Calculated properties

Task: estimate the r2SCAN meta-GGA result for LaAlGe (lanthanum aluminum germanide) (I4_1md, No. 109).
Answer: E_form -0.80 eV per atom

Task: estimate the r2SCAN meta-GGA result for W2Se3S (P-6m2).
Answer: hole density-of-states effective mass 1.33 m0, vertical energy spacing from the valence band edge to the next band below 0.63 eV, minimum splitting between the top two valence bands near the VBM 0.63 eV and average in-plane hole effective mass 0.51 m0

Q: What does r²SCAN+rVV10 give for K3SbTe3 (P213) (remark: without LO-TO splitting)?
A: The highest optical phonon frequency at Γ is 171 cm-1.

Q: What does r²SCAN+rVV10 with independent particles and HSE06's gap give for Si2P4O3F2 (P-1, No. 2)?
A: The high-frequency dielectric constant ε∞ in the independent-particle approximation is 5.49, the variation of the optical absorption onset with polarisation is 1.48 eV, the theoretical maximum solar cell efficiency for a film 500 nm thick is 31.0 % and the optical absorption coefficient α at 589 nm is 3.19 per μm.

Q: What does phonons alone in PBEsol, at 300 K give for BaIr2In6Ga3 (P6/mmm, No. 191)?
A: The electron λ_mfp(300 K) is 14.5 nm.

Task: estimate the HSE06 hybrid DFT result for BaMgSbH (P4/nmm, No. 129).
Answer: calculated minimum vertical gap between the valence and conduction bands 1.73 eV

Q: What does r2SCAN meta-GGA give for HfZrSn2O8 (P2, No. 3)?
A: The E_form is -2.78 eV per atom.

Q: What does r²SCAN+rVV10 give for Na8OF3 (R-3m, No. 166)?
A: The density ρ is 1.80 g/cm^3, the decomposition energy (negative if stable) is 90 meV per atom, the E_coh is 2.96 eV per atom and the electronic DOS g(EF) is 0.15 per eV per atom.

Q: What does r2SCAN meta-GGA give for Ca2CdIn (Fm-3m)?
A: The α_sol (flat surface) is 35 %, the LSPR quality factor −ε′/ε″ (λ = 555 nm) is 0.35, the power reflection coefficient at 555 nm is 55 %, the light transmittance τv of a layer of thickness 10 nm under daylight illumination is 32 % and the difference in %R between polarizations (λ = 555 nm) is 0 points.

Q: What does r2SCAN meta-GGA give for CsAu3 (I4_122, No. 98)?
A: The E_form is -0.14 eV per atom.

Q: What does Boltzmann equation in PET-MAD, on a structure that the potential relaxed and DFT didn't give for NaCaI3 (R-3, No. 148) (temperature: 300)?
A: The ratio of coherences' conductivity κC to total lattice thermal conductivity at 300 K (Boltzmann equation, machine-learned force field) is 16 %, the MLIP-BTE ratio of four-phonon to total scattering for heat-conducting modes at T = 300 K is 18 % and the phonon mean free path at 50% cumulative lattice thermal conductivity at 300 K (BTE, machine-learning potential) is 14.0 nm.

Task: estimate the r2SCAN meta-GGA result for NaSmMnO4 (I4mm, No. 107).
Answer: V/N 11.5 Å³ per atom

Q: What does r²SCAN, for the best-conducting or the mean polarisation give for NiGe2 (nickel digermanide) (Cmce, No. 64) (remark: above a zero of ε1 at 1.54 eV that is too damped to count)?
A: The lowest plasmon energy for the electric field along the most conductive direction or averaged over directions is 18.43 eV.

Q: What does r²SCAN+rVV10 give for ZnIr2S4 (Fd-3m, No. 227)?
A: The ε(0) is 11.7.

Task: estimate the r²SCAN+rVV10 result for ThTe3 (thorium tritelluride) (Cmcm, No. 63).
Answer: V/N 31.9 Å³ per atom

Task: estimate the HSE06 hybrid DFT result for In2Se5 (I4/m, No. 87).
Answer: calculated minimum vertical gap between the valence and conduction bands 2.16 eV